DFT results

With PBEsol on HSE06 geometries, we obtain for yttrium replacing hafnium paired with silicon replacing hafnium (Y$_{Hf}$–Si$_{Hf}$) in polar orthorhombic HfO$_{2}$ [Pca2$_{1}$, #29] (charge 0, spin 1/2, about C1 symmetry, nucleus: Y with 8 O at 2.21 to 2.81 Å, part of the defect, 4.44 Å from the atom with the most spin) (remark: a lower, rearranged state exists; the electron may be partly the host's own) a net spin within the atom's Voronoi cell of 0.000 electrons.
Calculations on Ge on Si's site next to Mg on Si's site in α-quartz SiO2 [P3221] (charge -1, spin 1/2, about C1 symmetry, nucleus: Si with 4 O at 1.61 to 1.62 Å, 5.78 Å from the atom with the most spin) with r²SCAN on HSE06 geometries (remark: HSE06, which gave the structure, may spread the hole too far) yield a net spin within the atom's Voronoi cell of 0.000 electrons.
With DD-PBE0 on HSE06 geometries, we obtain for mercury replacing gallium (Hg$_{Ga}$) in GaN (gallium nitride) (charge 0, spin 1/2, about Cs symmetry, nucleus: Hg with 4 N at 2.17 to 2.32 Å, part of the defect, 2.32 Å from the atom with the most spin) a net spin within the atom's Voronoi cell of 0.079 electrons.
With DD-PBE0 on HSE06 geometries, we obtain for a beryllium substitutional (Be$_{Si}$) in Si (charge -1, spin 1/2, about Cs symmetry, nucleus: Si with 4 Si at 2.36 to 2.37 Å, 3.91 Å from the atom with the most spin) (remark: probably depends on the cell's size) a net spin within the atom's Voronoi cell of 0.022 electrons.
With PBEsol on HSE06 geometries, we obtain for zirconium replacing aluminum paired with scandium replacing aluminum (Zr$_{Al}$–Sc$_{Al}$) in AlN (aluminum nitride) (charge -1, spin 1, about Cs symmetry, nucleus: Sc with 4 N at 2.07 to 2.13 Å, part of the defect, 2.79 Å from the atom with the most spin) a net spin within the atom's Voronoi cell of 0.449 electrons.
With hybrid DFT (HSE06), we obtain for osmium replacing zirconium (Os$_{Zr}$) in monoclinic ZrO$_{2}$ [P2$_{1}$/c, #14] (charge 0, spin 1, about C1 symmetry, nucleus: Os with 6 O at 1.92 to 2.15 Å, part of the defect and with the most spin) a net spin within the atom's Voronoi cell of 1.526 electrons, a net s-electron spin within the atom's projector augmented-wave sphere of 0.080 electrons, an atomic p spin population ρ$_{p}$ (PAW sphere) of 0.013 electrons, a d-projected spin magnetization within the atom's PAW sphere of 1.507 electrons and a N$_{f}$↑ − N$_{f}$↓ in the atom's PAW sphere of -0.008 electrons.
Calculations on nickel replacing titanium (Ni$_{Ti}$) in tetragonal SrTiO$_{3}$ (charge -2, spin 1, about C4h symmetry, nucleus: Ni with 6 O at 2.04 Å, part of the defect and with the most spin) with r²SCAN on HSE06 geometries (remark: some of the distortion may be the host's own) yield a net spin within the atom's Voronoi cell of 1.670 electrons.
Calculations on a carbon monovacancy paired with scandium replacing silicon (V$_{C}$–Sc$_{Si}$) in 4H-SiC [P6$_{3}$mc, #186] (4H polytype, charge 0, spin 1/2, on the hexagonal site of C and the quasi-cubic site of Si, about Cs symmetry, nucleus: Si with 4 C at 1.88 to 1.89 Å, 3.01 Å from the atom with the most spin, mean of 2 alike) with PBEsol on HSE06 geometries yield a net spin within the atom's Voronoi cell of 0.013 electrons.
With PBEsol on HSE06 geometries, we obtain for C on Ge's site next to a vacancy of Ge in diamond-cubic Ge [Fd-3m] (at the measured lattice, charge -3, spin 1/2, about Cs symmetry, nucleus: Ge with 1 C at 1.99 Å and 3 Ge at 2.49 to 2.51 Å, 1.99 Å from the atom with the most spin, mean of 3 alike) a net spin within the atom's Voronoi cell of 0.003 electrons.
Calculations on mercury replacing silicon (Hg$_{Si}$) in β-Si$_{3}$N$_{4}$ (charge +1, spin 3/2, about C1 symmetry, nucleus: Hg with 4 N at 2.04 to 2.15 Å, part of the defect, 2.13 Å from the atom with the most spin) with r²SCAN on HSE06 geometries (remark: the ground state is unsure) yield a net spin within the atom's Voronoi cell of 0.160 electrons.
Calculations on a gallium monovacancy paired with tellurium replacing arsenic (V$_{Ga}$–Te$_{As}$) in GaAs (gallium arsenide) (charge 0, spin 1, about C3v symmetry, nucleus: Te with 3 Ga at 2.64 Å, part of the defect, 3.68 Å from the atom with the most spin) with r²SCAN on HSE06 geometries (remark: the ground state is unsure; probably depends on the cell's size) yield a net spin within the atom's Voronoi cell of 0.016 electrons.
With r²SCAN on HSE06 geometries, we obtain for a carbon self-interstitial paired with a magnesium substitutional (C$_{i}$–Mg$_{C}$) in cubic diamond (C) (charge -1, spin 1/2, about Cs symmetry, nucleus: C with 4 C at 1.34 to 1.51 Å, part of the defect, 1.34 Å from the atom with the most spin) a net spin within the atom's Voronoi cell of -0.003 electrons.
Calculations on scandium replacing hafnium paired with carbon replacing oxygen (Sc$_{Hf}$–C$_{O}$) in HfZrO$_{4}$ (hafnium zirconium oxide) [Pc, #7] (polar orthorhombic phase, Hf and Zr in alternate (001) planes, charge 0, spin 1/2, on the O site with 2 Hf and 1 Zr at a mean 2.11 Å, about C1 symmetry, nucleus: Sc with 6 O at 2.03 to 2.28 Å and 1 C at 2.26 Å, part of the defect, 2.26 Å from the atom with the most spin) with r²SCAN on HSE06 geometries (remark: this charge is never the stable one) yield a net spin within the atom's Voronoi cell of 0.007 electrons.
Calculations on Co on La's site in hexagonal La2O3 [P-3m1] (charge -1, spin 3/2, about C3v symmetry, nucleus: La with 7 O at 2.33 to 2.81 Å, 3.3 Å from the atom with the most spin, mean of 3 alike) with r²SCAN on HSE06 geometries yield a net spin within the atom's Voronoi cell of 0.000 electrons.
Calculations on a silicon monovacancy paired with an oxygen monovacancy (V$_{Si}$–V$_{O}$) in ZrSiO$_{4}$ [I4$_{1}$/amd, #141] (charge -3, spin 1/2, about Cs symmetry, nucleus: Zr with 7 O at 2.14 to 2.30 Å, with the most spin) with r²SCAN on HSE06 geometries yield a net spin within the atom's Voronoi cell of 0.493 electrons.
With r²SCAN on HSE06 geometries, we obtain for an oxygen monovacancy paired with nitrogen replacing oxygen (V$_{O}$–N$_{O}$) in bixbyite Y$_{2}$O$_{3}$ (charge 0, spin 1/2, about C1 symmetry, nucleus: Y with 5 O at 2.18 to 2.27 Å, 4.21 Å from the atom with the most spin) a net spin within the atom's Voronoi cell of 0.197 electrons.
Calculations on cobalt replacing gallium (Co$_{Ga}$) in InGaZnO$_{4}$ (indium gallium zinc oxide) [P2/m, #10] (Ga and Zn ordered in rows, charge -1, spin 3/2, about Cs symmetry, nucleus: Co with 5 O at 2.00 to 2.26 Å, part of the defect and with the most spin) with r²SCAN on HSE06 geometries yield a net spin within the atom's Voronoi cell of 2.671 electrons.
Calculations on the hydrogen interstitial paired with calcium replacing aluminum (H$_{i}$–Ca$_{Al}$) in sapphire (Al$_{2}$O$_{3}$) (charge +2, spin 1, about C1 symmetry, nucleus: Al with 6 O at 1.80 to 2.12 Å, 5.85 Å from the atom with the most spin) with r²SCAN on HSE06 geometries yield a net spin within the atom's Voronoi cell of -0.005 electrons.
With DD-PBE0 on HSE06 geometries, we obtain for Ta on Si's site in zinc-blende SiGe [F-43m] (an ordered alloy, charge 0, spin 1/2, about D2d symmetry, nucleus: Ge with 4 Si at 2.39 to 2.40 Å, 6.07 Å from the atom with the most spin, mean of 8 alike) a net spin within the atom's Voronoi cell of 0.002 electrons.
Calculations on the hydrogen interstitial paired with silicon replacing indium (H$_{i}$–Si$_{In}$) in InP (indium phosphide) (charge +1, spin 1/2, about C3v symmetry, nucleus: In with 4 P at 2.54 to 2.55 Å, 2.55 Å from the atom with the most spin, mean of 3 alike) with PBEsol on HSE06 geometries (remark: this charge is never the stable one) yield a net spin within the atom's Voronoi cell of 0.006 electrons.
Calculations on Ni on Ti's site in anatase TiO2 [I41/amd] (charge +2, spin 1, about C2 symmetry, nucleus: Ti with 6 O at 1.87 to 2.37 Å, 2.37 Å from the atom with the most spin, mean of 2 alike) with r²SCAN on HSE06 geometries (remark: a lower, rearranged state exists) yield a net spin within the atom's Voronoi cell of -0.009 electrons.
With r²SCAN on HSE06 geometries, we obtain for a germanium monovacancy paired with arsenic replacing germanium (V$_{Ge}$–As$_{Ge}$) in rutile GeO$_{2}$ [P4$_{2}$/mnm, #136] (charge -2, spin 1/2, about C1 symmetry, nucleus: O with 2 Ge at 1.77 Å, 2.79 Å from the atom with the most spin) a net spin within the atom's Voronoi cell of 0.036 electrons.